Formula, Case, Method, Remark, Initial-state zinc 1s core-electron binding energy minus its mean value in the film without defects [eV], Initial-state zinc 1s core-electron binding energy minus that of the same atom without the defect [eV]
amorphous InGaZnO4 of low density (5.53 g/cm³), "Zn atom (bonded to 4 O; to 5 O without the defect; 3.58 Å from the defect) at interstitial H (charge +1; as a hydroxyl; nearest metals Ga at 2.5 Å, In at 2.7 Å, In at 2.7 Å, In at 2.8 Å and Zn at 3.1 Å)", r2SCAN meta-GGA, "not checked against measurements; a learned potential made the glass; without the cell's charged background, about 0.2 eV higher per unit of positive charge; with the core hole its sign may differ", 0.18, 0.24